Calculated properties

Zr₂CoCu in No. 123 by r²SCAN → formation energy from the elements -0.20 eV/atom